K3LiSiO4 (P2_1/c, monoclinic) by DFT-r2SCAN → elastic constant (C44) 14.3 GPa, elastic constant (C55) 26.3 GPa, elastic constant (C66) 11.5 GPa, elastic constant (C15) -0.8 GPa, elastic constant (C25) -2.8 GPa, elastic constant (C35) -7.1 GPa
TaMoPt6 (Pmm2, orthorhombic) by DFT-r2SCAN → elastic constant (C11) 461 GPa, elastic constant (C12) 179 GPa, elastic constant (C13) 210 GPa, elastic constant (C22) 493 GPa, elastic constant (C23) 198 GPa, elastic constant (C33) 452 GPa
Mg2Ir3Si (Cmmm, orthorhombic) by DFT-r2SCAN → elastic constant (C11) 335 GPa, elastic constant (C12) 90.2 GPa, elastic constant (C13) 111 GPa, elastic constant (C22) 343 GPa, elastic constant (C23) 137 GPa, elastic constant (C33) 371 GPa
Y3ScC2 (C2/m, monoclinic) by r²SCAN+rVV10 → elastic constant (C44) 32.1 GPa, elastic constant (C55) 56.5 GPa, elastic constant (C66) 41.7 GPa, elastic constant (C15) -0.9 GPa, elastic constant (C25) -14.7 GPa, elastic constant (C35) -24.6 GPa